With mBJ, we obtain for Ba2HfSe4 (I4/mmm) (+1% biaxial strain in the (001) plane) a theoretical VBM–CBM gap of 1.01 eV.

With vdW-DF3-opt2, we obtain for hR24-tungsten triboride a volume of 9.2 Å3/atom.